Calculated properties

Compound; Symmetry; Theory; Remark; Electron effective mass m* [mₑ]
KFeF6; R-3m, no. 166; r2SCAN+rVV10; doubtful; 5.25
BeZnCd4Se6; Cm; DFT-PBEsol; -; 0.09
LaBiO2Te; I4mm; DFT-r2SCAN; -; 0.21
PtPbF6; R-3, no. 148; N12; -; 1.40
Sc3VO4Br4; Fmm2; rVV10; doubtful; 4.10
KLaSeTe; R3m, no. 160; DFT-HSE06; -; 0.55
I4BrCl; P1, no. 1; PBEsol+D3(BJ); doubtful; 0.65
Ca4AsTe2Cl; I4/mmm; vdW-DF; doubtful; 0.44